Calculated properties

## In2AlAs3 (P3m1)
r2SCAN results
C33: 124.9 GPa
C44: 29.22 GPa
Poisson's ratio (Hill): 0.277
empirically estimated Vickers hardness: 5.042 GPa
longitudinal wave speed cL in a polycrystal: 4.637 km s⁻¹
transverse sound velocity vt of the polycrystalline aggregate: 2.576 km s⁻¹

## r-BN (R3m, no. 160)
LDA results
C33: 42.09 GPa
C44: 8.06 GPa

## α-Ti (P63/mmc)
LDA results
C33: 207.0 GPa
C44: 33.39 GPa
expt.: C33 = 181 GPa (hcp), C44 = 46.7 GPa (hexagonal, single crystal, 293 K)

## CdI2 (R-3m, no. 166)
optB88-vdW results
C33: 23.68 GPa
C44: 6.03 GPa
Poisson's ratio (Hill): 0.290
expt.: CdI2 (CdI2 type, P-3m1): Poisson's ratio = 0.305 (298 K, Hill average of single-crystal elastic constants, Brillouin scattering)

## MgLa6Al (P4/mmm, no. 123)
PBEsol results
C33: 58.83 GPa
C44: 25.23 GPa

## B3AlP4 (P-4m2)
PBEsol results
C33: 288.2 GPa
C44: 111.8 GPa
Poisson's ratio (Hill): 0.200
empirically estimated Vickers hardness: 15.85 GPa
longitudinal wave speed cL in a polycrystal: 9.967 km s⁻¹
transverse sound velocity vt of the polycrystalline aggregate: 6.102 km s⁻¹

## LiYS2 (R-3m, no. 166)
PBE results
C33: 73.53 GPa
C44: 19.17 GPa
Poisson's ratio (Hill): 0.256
longitudinal wave speed cL in a polycrystal: 5.154 km s⁻¹
transverse sound velocity vt of the polycrystalline aggregate: 2.952 km s⁻¹
Debye temperature from elastic wave velocities: 357.3 K

## ordered Ba0.5Ca0.5HfO3 (P4/mmm, no. 123)
LDA results
C33: 395.5 GPa
C44: 62.37 GPa
Poisson's ratio (Hill): 0.281
longitudinal wave speed cL in a polycrystal: 6.392 km s⁻¹
transverse sound velocity vt of the polycrystalline aggregate: 3.531 km s⁻¹
Debye temperature from elastic wave velocities: 491.3 K